Computed values

We ran DFT (r2SCAN) on an O vacancy close to the o-Hf₀.₅Zr₀.₅O₂(100)/a-SiO₂ heterointerface (offset 1.8 Å from interface no. 1 toward the interior of the orthorhombic Hf₀.₅Zr₀.₅O₂) (remark: one site in one model; one charge is only metastable; the defect moves or rebonds away from this site; the same calculation in HSE06 missed its lab check) and found that its Et − EV (+2/+1, o-Hf₀.₅Zr₀.₅O₂) is 5.08 eV.
We ran hybrid DFT (HSE06) on an O vacancy with added H near the interface of orthorhombic Hf₀.₅Zr₀.₅O₂(100) on amorphous Al₂O₃ (at a depth of 0.0 Å in amorphous Al₂O₃ from interface 1) (remark: one site in one model; the passivant doesn't stay bonded at the defect; its depth differs with its charge; this method missed its lab check) and found that its Et − EV (+3/+1, o-Hf₀.₅Zr₀.₅O₂) is 3.28 eV.